formula, case, functional, remark, net Ru GPC at 100 °C [atoms/nm²], net Ru GPC at 200 °C [atoms/nm²], net Ru GPC at 300 °C [atoms/nm²], net Ru GPC at 400 °C [atoms/nm²]
Ru growth on Ru(0001) by thermal ALD with sequential pulses of Ru(DMPD)(EtCp) (DER) and CH₃CH₂OH, "doses: 10 Pa for 2 s then 100 Pa for 10 s, with 5 s purges, dmpd: 2,4-dimethylpentadienyl", a mean-field microkinetic model on r2SCAN+rVV10//rev-vdW-DF2 (worse than guessing on published processes), "this model missed its lab check; the model has no sink for the precursor's carbon, so any that stays limits growth; no growth of Ru, with solid C favoured; that may be false, as this functional puts deposition too far uphill", 0.00, 0.00, 0.00, 0.00